Simulation summary

| Crystal | Symmetry | Case | Theory | Remark | Result |
|---|---|---|---|---|---|
| a single P adatom on Nb(110) | - | - | RPBE | the same calculation in r2SCAN+rVV10 missed its lab check on barriers | hopping diffusion barrier in the easiest direction 0.583 eV |
| (110) face of bare tungsten | - | ordered monolayer of the carboxylic acid C7H5F9O2 (R-COOH → RCOO* + ½ H2, R = 1H,1H,2H,2H-perfluorohexyl) | r²SCAN+rVV10 on rev-vdW-DF2 geometries | this kind of calculation missed its lab check; at one density or more, a carboxylate has bent over, and binds through its carbon too | packing density with the lowest energy per molecule (out of 2.36, 2.83 and 3.54) 2.36 molecules/nm² |
| amorphous Al2O3 film on amorphous InGaZnO4 | - | Al atom (bonded to 4 O at 1.76 to 1.86 Å and 1 F at 1.91 Å; bonded to the added F; 0.2 Å into the amorphous InGaZnO4 from the interface) at an O vacancy with added F (charge +1; 0.7 Å into the amorphous Al2O3 from the interface) in a stack | DFT-HSE06 | one small model of the interface; includes a wider rearrangement of the stack | intrinsic-atomic-orbital (IAO) charge of Al (ground state) 1.30 e |
| Si(110), with one H on each top Si atom | - | reaction Si-H* + SiH3(NiPr2) → Si-SiH3* + HNiPr2 (ligand exchange on a hydrogen-ended surface), 1.25 nm² cell | ωB97M-V//r²SCAN+rVV10 with a CCSD(T) cluster correction | not checked against measurements | activation barrier (from the adsorbed state) 1.24 eV; transition-state energy (relative to the separated reactants) 0.71 eV; reverse barrier (from the adsorbed products) 1.00 eV; overall barrier (largest rise from any state to a later one, desorption included) 1.24 eV |
| single oxygen vacancy near the interface between (100)-oriented orthorhombic HfO2 and the amorphous SiO2 beneath it | - | 5.7 Å from interface 1 in a-SiO2, coordinated by 2 Si | DFT-HSE06 | one site in one model; a metastable level; includes a wider rearrangement of the stack; not converged with the cell's size; this method missed its lab check | vertical level above valence band of orthorhombic HfO2 (charge -2 to -1) 3.44 eV; relaxation energy after the vertical transition (charge -2 to -1) 1.50 eV; mass-weighted displacement ΔQ between the charge states (-1/-2) 2.6 amu^½ Å |
| HZO | Pc | La–W complex (LaHf–WHf), polar orthorhombic phase, Hf and Zr in alternate (001) planes, charge +1, atom: W with 7 O at 1.81 to 2.23 Å, part of the defect | r²SCAN ΔSCF | such values missed their lab check, which had only other elements | core-level W 4f binding-energy shift (relative to W on Hf's site at charge +2) -0.17 eV; initial-state part of the W 4f shift (relative to W on Hf's site at charge +2) -0.20 eV; final-state (screening) part of the W 4f shift (relative to W on Hf's site at charge +2) 0.03 eV |
| zinc-blende gallium phosphide | F-43m | Ga-site Ti (TiGa), net magnetization 0 μB (q = +1), 1 μB (q = 0) | DD-r²SCAN | - | mass-weighted displacement ΔQ between the charge states (+1/0) 1.14 amu^½ Å; largest displacement of an atom between the charge states (+1/0) 0.05 Å |
| vacancy on the Si site near the interface of the HfO2/SiO2 layers on Si(110) | - | 0.8 Å into the Si from interface 1, the upper (110) face of Si against SiO2, at a site bonded to 1 O + 3 Si | DFT-HSE06 | one site in one model; one charge is only metastable; includes a wider rearrangement of the stack; this method missed its lab check | vertical level above valence band of Si (charge +2 to +1) 0.11 eV; relaxation energy after the vertical transition (charge +2 to +1) 0.22 eV; mass-weighted displacement ΔQ between the charge states (+2/+1) 2.9 amu^½ Å |
| the reaction Ru(chd)(CO)3* → Ru(cyclo[CH2CHCHCHCHCH])(CO)3* + H* on Al-terminated RuAl(100) precovered with 4.3 C2H5 per nm² | - | 1.61 nm² cell, chd: 1,3-cyclohexadiene | RPBE//rev-vdW-DF2 | the barrier may be too high, as the path starts above the reactants' lowest state; no saddle was found on the path | energy of the proposed path's top relative to the gas-phase reactant 4.36 eV |
| reaction Rh(hfac)(CO)2(g) + 2 HCOOH(g) → Rh(s) + CF3CHO(g) + 7 CO(g) + 1/2 H2(g) + 3 HF(g) | - | hfac: hexafluoroacetylacetonate | rev-vdW-DF2 | this method missed its lab check, putting depositions too far uphill | electronic reaction energy 6.03 eV; reaction free energy with each gas at 1 bar (200 °C) -0.92 eV; reaction free energy with each gas at 1 bar (300 °C) -2.22 eV; reaction free energy with each gas at 1 bar (400 °C) -3.51 eV |
| amorphous multicomponent oxide with In, Ga and Zn cations in a mole ratio of 1:1:4 | - | O atom (bonded to 1 In, 1 Ga and 1 Zn; 2.86 Å from the defect) at an O vacancy holding one H (charge -1; as H on metal; the missing O was bonded to 1 In and 3 Zn; nearest metals Zn at 1.7 Å, Zn at 1.9 Å, Zn at 2.0 Å, In at 2.4 Å and Zn at 3.6 Å) | LAK on r²SCAN geometries | such values missed their lab check; a learned potential made the glass; it may ionize in a larger cell; metals trap two of the electrons, and in HSE06 such forms are almost never as stable as charge +1; includes a lasting rearrangement of the glass | quadrupole coupling C_Q of ¹⁷O 4.29 MHz |
| tausonite (STO) | - | interstitial Li (Li_i) | DD-RSH-CAM | - | distance from the Li atom to its nearest neighbour, O (charge +1) 1.87 Å |
| amorphous Ga-Zn mixed oxide with a molar Ga-to-Zn ratio of 5:1 | - | O atom (bonded to 3 Ga; 3.99 Å from the defect) (the higher in shift of 2 such) at interstitial H (charge +1; as a hydroxyl; nearest metals Ga at 2.3 Å, Ga at 2.4 Å, Ga at 2.5 Å, Ga at 2.6 Å and Ga at 3.4 Å) | DFT-r2SCAN | not checked against measurements; a learned potential made the glass; includes a lasting rearrangement of the glass; without the cell's charged background, about 0.2 eV higher per unit of positive charge; with the core hole its sign may differ | initial-state O 1s binding-energy shift (relative to its element's mean in the defect-free film) 0.17 eV; initial-state O 1s binding-energy shift (relative to the same atom without the defect) 0.17 eV |
| amorphous ZrO2 with one added Ni atom | - | charge: 0, configurational average over supercells | PBEsol on r²SCAN geometries | not checked against measurements; a learned potential made the glass | barrier to migrate 10 Å from its lowest site 1.59 eV |
| diplatinum silicide | I4/mmm | free-standing [110] nanowire (d = 0.65 nm), wire stoichiometry Pt8Si4, 12 atoms in the 1D unit cell | DFT-r2SCAN | partly reconstructed from the ideal cut | calculated band gap 0.05 eV |
| parallel bilayer GaSe sliding from the AbbA BccB to the AbbA CaaC configuration | - | with -4% biaxial strain applied, stacking notation starts at the bottom, capitals mark anions | rev-vdW-DF2 | not checked against measurements; sensitive to the choice of valence shells | interlayer binding energy 16.06 meV/Å²; sliding barrier 11.50 meV per unit cell; sliding barrier per area 1.007 meV/Å²; peak interlayer shear stress 242 MPa |
| reaction Co(EtCp)2* → Co(cyclo[C(CHCH3)CHCHCHCH])(EtCp)* + H* on Si-terminated CoSi2(111) precovered with 6.1 Co per nm² | - | in-plane cell area 1.49 nm² | rev-vdW-DF2 | - | C-H distance in the transition state (breaking bond) 1.57 Å; magnitude of the transition state's imaginary frequency (rigid slab) 641 cm-1; net Bader charge on the adsorbate in the transition state -0.13 e; zero-point correction to the forward barrier -0.12 eV |
| [TeCl(OH)3(H2O)2] = [TeOCl(OH)2(H2O)]⁻ + H2O + H⁺ in water | - | - | ωB97M-V/SMD//B3LYP-D4 with 12 explicit outer waters plus a DLPNO-CCSD(T) correction found without them | the same calculation in ωB97M-V/SMD missed its lab check; the method's mean absolute error on like measurements is 1.9 log units | pKa at 25 °C 4.0 |
| N-substituted 2H-WSe2 (P63/mmc, 1% of Se replaced, N_N = 3.2×10²⁰ cm⁻³) | - | bulk layered, fixed cell of the undoped crystal (r2SCAN+rVV10), periodic neutral dopants, 3m site | r²SCAN+rVV10 | not checked against measurements | mean nearest-neighbor distance of N 2.011 Å; displacement of N from the lattice site 0.75 Å; magnetic moment per dopant 0.73 μB; mean nearest-neighbor distance of the replaced atom in the undoped host 2.533 Å |
| amorphous In-Zn oxide (In:Zn = 1:2) | - | O atom (bonded to 2 In and 2 Zn; 2.77 Å from the defect) at interstitial H (charge +1; as a hydroxyl; nearest metals Zn at 2.4 Å, Zn at 2.5 Å, In at 2.7 Å, In at 2.7 Å and Zn at 3.0 Å) | DFT-r2SCAN | such values missed their lab check; a learned potential made the glass | quadrupole coupling C_Q of ¹⁷O -3.68 MHz; field-gradient asymmetry η 0.44 |
| amorphous SiO2 with 4.1 OH per nm² | - | surface O atom (bonded to Si, and to Zr of the adsorbate; 0.2 Å below the adsorbate-free surface's top heavy atom; one of 3 alike) beside the adsorbed product of the step O-H* + (O)2Zr(NMe2)2* → (O)3Zr(NMe2)* + HNMe2 (earlier: Zr(NMe2)4 binds at O-H and loses NMe2 as HNMe2, then the grafted group loses NMe2 as HNMe2 to another O-H), coverage 0.69 per nm² | HSE06 ΔSCF on r²SCAN+rVV10 geometries | its lab check passed, but had no case like this; one small patch, and a learned potential made the glass; the surface is metastable, as it has a lower form; the product may have lower forms | core-level O 1s binding energy (from the vacuum level of the adsorbate-free surface, calibrated to one measured line) 536.89 eV; core-level O 1s binding-energy shift (relative to the substrate's own line) -1.28 eV |
| h-boron nitride | P63/mmc | Si–vacancy complex (SiB–VN), at the measured lattice, charge +1, spin 1/2, about C2 symmetry, nucleus: Si with 2 N at 1.71 Å, part of the defect, 2.21 Å from the atom with the most spin | r²SCAN on HSE06 geometries | - | net spin on the atom (in its Voronoi cell) 0.164 electrons |
| amorphous multicomponent oxide with In, Ga and Zn cations in a mole ratio of 3:1:1 | - | O atom (bonded to 4 In; 3.31 Å from the defect) at an O vacancy holding one H (charge +1; as H on metal; the missing O was bonded to 4 In; nearest metals In at 2.1 Å, In at 2.2 Å, In at 2.6 Å, In at 2.6 Å and In at 3.7 Å) | HSE06 on r²SCAN geometries | such values missed their lab check; a learned potential made the glass | quadrupole coupling C_Q of ¹⁷O -4.86 MHz |
| polar dissociation of an isolated TiF4(NH3) molecule to TiF3(NH3)⁺ and F⁻ by electron impact | - | - | CCSD(T)//ωB97X-D3(BJ) | not checked against measurements | thermochemical threshold energy at 0 K 9.36 eV |
| amorphous In-Zn mixed oxide with a molar In-to-Zn ratio of 5:1 | - | O atom (neighbours In at 2.09 Å (which has 5 O), In at 2.12 Å (5 O), In at 2.24 Å (6 O), In at 2.50 Å (5 O); 2.54 Å from the defect) at interstitial H (charge -1; as H on metal; nearest metals In at 1.8 Å, In at 2.2 Å, In at 2.8 Å, In at 3.0 Å and In at 3.3 Å) | HSE06 ΔSCF on r²SCAN geometries | not checked against measurements; a learned potential made the glass; the structure isn't a minimum in HSE06; usually not the lowest form at this charge; without the cell's charged background, about 0.2 eV higher per unit of positive charge | core-level O 1s binding-energy shift (relative to its element's mean in the defect-free film) -0.23 eV |
| hydroxylated monoclinic HfO2(-111) with terminal and bridging OH densities of 2.3 and 2.3 nm⁻² respectively | - | ordered monolayer of the aminosilane C16H37NSi (O-H* + R-SiMe2(NMe2) → O-SiMe2R* + HNMe2, R = dodecyl), coverage 2.29 molecules nm⁻², 1 per surface cell | rev-vdW-DF2 | not checked against measurements | reaction energy per molecule (from the uncoated surface and the gas, negative if favourable) -1.81 eV; reaction energy per area (from the uncoated surface and the gas, negative if favourable) -4.2 eV/nm² |
| amorphous multicomponent oxide with In, Ga and Zn cations in a mole ratio of 3:2:1 | - | O atom (neighbours Ga at 1.85 Å (which has 4 O), Zn at 1.86 Å (4 O), In at 2.06 Å (5 O); 2.32 Å from the defect) at an O vacancy (charge +2; the missing O was bonded to 1 In, 2 Ga and 1 Zn; nearest metals In at 2.3 Å, Zn at 2.4 Å, Ga at 2.6 Å, Ga at 2.7 Å and Ga at 3.1 Å) | DFT-r2SCAN | such values missed their lab check; a learned potential made the glass | quadrupole coupling C_Q of ¹⁷O 4.96 MHz; field-gradient asymmetry η 0.34 |
| the reaction Ir(cyclo[CH2CHCHCHCHCH])(MeCp)* → Ir(MeCp)* + cyclo[CH2CHCHCHCHCH]* on Ir(100) | - | - | rev-vdW-DF2 | the barrier may be too low, as DFT didn't follow the whole path | Ir-C distance in the transition state (breaking bond) 3.31 Å; magnitude of the transition state's imaginary frequency (rigid slab) 50 cm-1; net Bader charge on the adsorbate in the transition state -0.35 e; zero-point correction to the forward barrier -0.01 eV |
| clean (0001) surface of cobalt | - | surface Co atom (bonded to 9 Co, and to I of the adsorbate; level with the adsorbate-free surface's top heavy atom; one of 7 alike) beside intact adsorbed HfI4, adsorbate coverage of 1.19 per nm² | r²SCAN ΔSCF on r²SCAN+rVV10 geometries | its lab check passed, but had no case like this; about the mean of a spin-split line | core-level Co 2p3/2 binding-energy shift (relative to the substrate's own line) -0.14 eV; initial-state part of the Co 2p3/2 shift (relative to the substrate's own line) -0.13 eV; final-state (screening) part of the Co 2p3/2 shift (relative to the substrate's own line) -0.01 eV |
| SiCl3CH3 + HCl → SiCl4 + CH4 protolysis transition state in the gas phase | - | on the S = 0 spin surface | ωB97X-D3(BJ) | - | Si-C distance (breaking bond) 2.09 Å; Si-C Mayer bond order (breaking bond) 0.69; H-Cl distance (breaking bond) 1.69 Å; H-Cl Mayer bond order (breaking bond) 0.34; Si-Cl distance (forming bond) 2.45 Å; Si-Cl Mayer bond order (forming bond) 0.63 |
| the reaction Hf(N(CH3)2)3(Cp)* → Hf(CH3NCH2)(N(CH3)2)2(Cp)* + H* on Hf/N-terminated HfN(100) | - | - | harmonic transition-state theory on optB88-vdW//rev-vdW-DF2 | the same calculation in rev-vdW-DF2 missed its lab check on barriers | log10 of the forward rate constant in s⁻¹ (200 °C) 2.8; log10 of the forward rate constant in s⁻¹ (300 °C) 4.6; log10 of the forward rate constant in s⁻¹ (400 °C) 5.8; log10 of the backward rate constant in s⁻¹ (300 °C, per site at unit coverages) -6.3; log10 of the reaction probability per collision from the gas (300 °C) 0.0 |
| monoclinic zirconium dioxide | - | C–Hf complex (CO–HfZr), charge +4, at a 3-fold site of O, C1 symmetry, local vibrational mode: the highest of 3 | DFT-r2SCAN | its lab check passed, but had no case like this; the structure may be metastable in r2SCAN | isotope shift of the harmonic wavenumber (¹³C in place of ¹²C at the defect's C) -30.6 cm-1; isotope shift of the harmonic wavenumber (¹⁸O in place of ¹⁶O at an O 1.30 Å from the defect's C) -20.3 cm-1 |